compound; space group; theory; B_0 [GPa]
Zn3BeSe2S2; Cmm2; r2SCAN; 75
PtCaP; P213; PBEsol; 100